Compound & Symmetry & System & Functional & Remark & Result & measured \\
\hline
tetragonal Sr2PdAg3Zn4 intermetallic & P-4m2, No. 115 & - & GGA-PBEsol & - & bulk modulus 66 GPa & - \\
cuprite (Cu2O) & - & - & LDA & - & computed widest gap near the Fermi level 0.570 eV; computed gap between filled and empty levels 0.570 eV & band gap 2.1 eV (cuprite) \\
orthorhombic MgSnO2 (magnesium tin oxide) & Pmm2, No. 25 & ultrathin sheet, 1L & LDA & doubtful & electron affinity 2.5 eV & - \\
tetragonal Ta4NbMo5 intermetallic & P4/mmm, No. 123 & - & SevenNet-0 (machine-learned potential) & - & volume 17 Å³ per atom & - \\